We ran r2SCAN+U on Sc3CrO6 (R-3) and found that its nearest-neighbour bond length d(Cr–O) is 1.97 Å and its nearest-neighbour bond length d(Sc–O) is 2.05 Å. When bismuth copper oxytelluride (P4/nmm, no. 129) is calculated with r²SCAN, the percent expansion of the a axis for 1% volume expansion is 0.27 and the Δc/c (%) per 1% ΔV/V is 0.47. When YBi2O4I (P4/mmm, no. 123) (at 600 kelvin) is calculated with r²SCAN, the single-grain lattice thermal conductivity κl (a axis, 100 nm grain) is 3.4 W/m·K, the lattice thermal conductivity κL of an individual 100 nm crystallite along the b axis is 3.4 W/m·K and the lattice thermal conductivity κL of an individual 100 nm crystallite along the c axis is 0.59 W/m·K. We ran r²SCAN on lithium nitride hydride (I41/a, no. 88) and found that its one-dimensional r.m.s. amplitude of vibration of lithium atoms at 0 K is 0.088 Å, its one-dimensional r.m.s. amplitude of vibration of nitrogen atoms at 0 K is 0.061 Å and its one-dimensional r.m.s. amplitude of vibration of hydrogen atoms at 0 K is 0.151 Å. We ran r²SCAN on Au4Al (P213, no. 198) and found that its temperature coefficient of resistance (TCR) at 300 K is 0.34 % per K, its ρ(77 K) is 11 micro-ohm cm, its ρ_wire (8 nm, 300 K, best of three axes) is 74 micro-ohm cm, its 300 K current-weighted mean free path of conduction electrons is 5.2 nm, its transport relaxation time τtr (Drude model, 300 K) is 7.3 fs and its κe (Wiedemann–Franz, 300 K) is 15 W/m·K. When ordered W0.75Mo0.25 (Immm, no. 71) is calculated with r²SCAN, the vibrational contribution to the free energy at 50 K is 32 meV atom⁻¹, the vibrational contribution to the free energy at 100 K is 29 meV atom⁻¹, the vibrational contribution to the free energy at 200 K is 13 meV atom⁻¹, the vibrational contribution to the free energy at 298 K is -14 meV atom⁻¹, the vibrational contribution to the free energy at 600 K is -141 meV atom⁻¹ and the vibrational contribution to the free energy at 1000 K is -369 meV atom⁻¹. We ran r2SCAN+rVV10 on defect chalcopyrite HgIn2Te4 and found that its one-dimensional r.m.s. amplitude of vibration of mercury atoms at 298 K is 0.161 Å, its one-dimensional r.m.s. amplitude of vibration of indium atoms at 298 K is 0.134 Å and its one-dimensional r.m.s. amplitude of vibration of tellurium atoms at 298 K is 0.129 Å. When RhBO3 (R-3c, no. 167) is calculated with r2SCAN with spin–orbit coupling (remark: The undoped crystal's own electrons and holes change the coefficient by 10 μV/K or more up to 10¹⁸ per cm³ at 900 K, and the second set's often at heavier doping and lower temperature too. Those values hang on the gap, and on giving electrons and holes the same relaxation time. r2SCAN usually makes a gap too narrow. HSE06 gives these bands a gap of 3.13 eV), the S_undoped(900 K) is -418 μV K⁻¹. We ran HSE06 with spin–orbit coupling on holes in RbPt2S3 (R-3m) and found that its Seebeck coefficient at 300 K and a carrier concentration of 1e+18 cm⁻³ is 694 μV K⁻¹, its Seebeck coefficient at 300 K and a carrier concentration of 1e+19 cm⁻³ is 495 μV K⁻¹, its Seebeck coefficient at 300 K and a carrier concentration of 1e+20 cm⁻³ is 298 μV K⁻¹ and its Seebeck coefficient at 300 K and a carrier concentration of 1e+21 cm⁻³ is 104 μV K⁻¹. We ran r2SCAN and r2SCAN+rVV10 on ordered CuIn0.5Al0.5Te2 (I-4, no. 82) (remark: signs depend on the cell's orientation) and found that its 63 component of the linear electro-optic tensor r is -4.41 pm/V, its 41 component of the linear electro-optic tensor r is -4.37 pm/V, its 13 component of the linear electro-optic tensor r is 0.65 pm/V and its 51 component of the linear electro-optic tensor r is 0.62 pm/V. We ran r²SCAN on SrCr2As2 (I4/mmm, no. 139) and found that its one-dimensional r.m.s. amplitude of vibration of strontium atoms at 0 K is 0.046 Å, its one-dimensional r.m.s. amplitude of vibration of chromium atoms at 0 K is 0.047 Å and its one-dimensional r.m.s. amplitude of vibration of arsenic atoms at 0 K is 0.043 Å. When holes in the valence band of NaGeTaO5 (C2/c, no. 15) is calculated with r2SCAN with spin–orbit coupling (remark: The holes are so heavy that they may hop rather than move in bands, which the calculation assumes), the (S²σ/τ)_max at T = 300 K is 15 ×10¹⁰ W/(m K² s), the (S²σ/τ)_max at T = 600 K is 22 ×10¹⁰ W/(m K² s) and the (S²σ/τ)_max at T = 900 K is 25 ×10¹⁰ W/(m K² s). When Te4O9 (R-3) is calculated with r2SCAN+rVV10 and r2SCAN, the band center of the strongest IR absorption is 252 cm⁻¹, the highest infrared intensity among the vibrational modes is 3531 km/mol, the total integrated IR intensity is 13062 km/mol and the max. polar LO freq. is 810 cm⁻¹. We ran r²SCAN on plutonium hexaboride (Pm-3m, no. 221) and found that its one-dimensional r.m.s. amplitude of vibration of plutonium atoms at 298 K is 0.079 Å and its one-dimensional r.m.s. amplitude of vibration of boron atoms at 298 K is 0.063 Å. When holes in the valence band of calcium hexafluoroplatinate (R-3, no. 148) is calculated with r2SCAN with spin–orbit coupling (remark: The holes are so heavy that they may hop rather than move in bands, which the calculation assumes), the (S²σ/τ)_max at T = 300 K is 5.1 ×10¹⁰ W/(m K² s), the (S²σ/τ)_max at T = 600 K is 3.5 ×10¹⁰ W/(m K² s) and the (S²σ/τ)_max at T = 900 K is 2.6 ×10¹⁰ W/(m K² s). We ran r²SCAN on yttrium oxytungstate (P212121, no. 19) and found that its dominant Raman mode frequency is 835 cm⁻¹, its area % of the strongest Raman peak is 14, its absolute Raman scattering efficiency of the strongest line is 140 ×10⁻⁹ per cm per sr, its total Raman scattering efficiency S is 980 ×10⁻⁹ per cm per sr and its average electronic permittivity εel is 4.28. When molybdenum(VI) oxide-II (at 300 kelvin) is calculated with r2SCAN+rVV10, the median heat-carrier speed in the most thermally conductive direction is 3.0 km s⁻¹ and the κ-weighted median phonon lifetime for transport along the most conductive direction is 6.0 ps. We ran r²SCAN on layered perovskite calcium pyroniobate (P21, no. 4) and found that its elastic stiffness constant C11 is 299 GPa, its elastic stiffness constant C12 is 86.4 GPa, its elastic stiffness constant C13 is 66.3 GPa, its elastic stiffness constant C22 is 219 GPa, its elastic stiffness constant C23 is 72.2 GPa and its elastic stiffness constant C33 is 177 GPa. As measured, VO(OH)2 (C2/c) has a refractive index of 1.9 (duttonite, at 589 nm, mineral optical data). We ran HSE on VO(OH)2 (C2/c) and found that its optical permittivity ε_opt is 3.71, its refractive index n is 1.93, its linear birefringence is 0.263, its sub-bandgap reflectance is 0.100 and its clamped-ion polarisability is 5.67 Å³ per formula unit. When barium tungstate-II (at 600 kelvin) is calculated with r²SCAN, the cubic anharmonicity of the forces at classical thermal amplitudes as a percentage of the harmonic term is 20, the percent 4-phonon contribution to τ⁻¹ of heat-carrying phonons is 20 and the wave-like tunneling share of κL in percent is 59. We ran r2SCAN+rVV10 on Ba5SrTe6 (C2/m, no. 12) (at 300 kelvin) and found that its single-grain lattice thermal conductivity κl (a axis, 100 nm grain) is 4.2 W/m·K, its lattice thermal conductivity κL of an individual 100 nm crystallite along the b axis is 3.7 W/m·K and its lattice thermal conductivity κL of an individual 100 nm crystallite along the c axis is 4.2 W/m·K. When Li4MoO5 (P-1) is calculated with r²SCAN, the formation energy per atom is -2.3 eV per atom. We ran r2SCAN with spin–orbit coupling on CaMg2As2 (P-3m1) and found that its Seebeck coefficient at zero doping and 900 K with 1/τ(E) ∝ DOS(E) is 249 μV K⁻¹. We ran r²SCAN on BaGdO2 (R-3m, no. 166) and found that its vibrational contribution to the free energy at 50 K is 40 meV atom⁻¹, its vibrational contribution to the free energy at 100 K is 37 meV atom⁻¹, its vibrational contribution to the free energy at 200 K is 21 meV atom⁻¹, its vibrational contribution to the free energy at 298 K is -5 meV atom⁻¹, its vibrational contribution to the free energy at 600 K is -124 meV atom⁻¹ and its vibrational contribution to the free energy at 1000 K is -342 meV atom⁻¹.